Calculated properties

Compound & Space group & Theory & Remark & m$_h$* (harmonic average over directions) [m_0] \\
\hline
Ba$_4$P$_2$FBr & P2/m, #10 & GGA-PBEsol & doubtful & 1.857 \\